Simulation summary

Crystal & Space group & Method & Shear modulus [GPa] & Young's modulus (Y) [GPa] & Negative ratio of transverse to axial strain & Density [g/cm3] & Bulk modulus under hydrostatic loading [GPa] & AU \\
\hline
BiAgSBr2 & Cmcm, orthorhombic & r2SCAN+rVV10 & 17.2 & 45.7 & 0.33 & 6.54 & 42.2 & 0.67 \\
ordered Sr0.2Ca0.8Se & C2/m, monoclinic & r2SCAN+rVV10 & 35.5 & 86.9 & 0.22 & 4.00 & 52.1 & 0.44 \\
Hf2N2Se & P-3m1 & r²SCAN & 88.1 & 225 & 0.28 & 10.3 & 168 & 0.29 \\
Ga3NiCaGe & I4mm, tetragonal & r²SCAN & 43.5 & 110 & 0.27 & 6.01 & 78.1 & 0.17 \\
AgCaSbTe3 & P21/m, monoclinic & r2SCAN+rVV10 & 16.1 & 42.4 & 0.31 & 6.05 & 36.6 & 1.5 \\
Au2RhCa4 & R-3m, rhombohedral & r²SCAN & 21.8 & 56.6 & 0.30 & 6.15 & 47.3 & 0.32 \\
SrBi2ScO6 & R3 & r²SCAN & 30.6 & 84.0 & 0.37 & 7.09 & 107 & 0.81 \\
C12H11BrO4 & P-1, triclinic & r2SCAN+rVV10 & 5.6 & 14.7 & 0.32 & 1.85 & 12.6 & 6.1 \\
Ga2Cu4Hf3 & P-62m, hexagonal & r²SCAN & 63.6 & 167 & 0.31 & 11 & 146 & 2.1 \\
Hf3GeO8 & P-43m, cubic & r²SCAN & 99.2 & 263 & 0.32 & 9.57 & 248 & 0.17 \\
La3Al3Si & Imm2 & r²SCAN & 37.6 & 92.1 & 0.23 & 4.61 & 55.2 & 0.28 \\
In3AgPt2La3 & P-62m, hexagonal & r²SCAN & 32.9 & 87.2 & 0.33 & 9.46 & 82.8 & 0.84 \\